First-principles data

Within LAK on r2SCAN geometries, an In atom (neighbours O at 2.07, 2.10, 2.30, 2.34 and 2.61 Å; nearest metal Ga at 3.04 Å; 2.12 Å from the defect) with the most spin in its sphere at an O vacancy holding two H (charge +1; as H2; the missing O was bonded to 2 In and 1 Ga; nearest metals In at 2.1 Å, Ga at 2.3 Å, In at 3.0 Å, Ga at 3.7 Å and Ga at 3.8 Å) in amorphous InGaZnO4 (remark: not checked against measurements; a learned potential made the glass; it may ionize in a larger cell; the isotropic part lacks core polarization; this form is never the stable one in HSE06) is found to have an a_iso(¹¹⁵In) of 6405 MHz, a principal hyperfine parameter A_ii of ¹¹⁵In (smallest in magnitude) of 6316 MHz, an intermediate-magnitude principal value of the ¹¹⁵In hyperfine tensor of 6320 MHz and a principal ¹¹⁵In hyperfine coupling constant of greatest magnitude of 6578 MHz.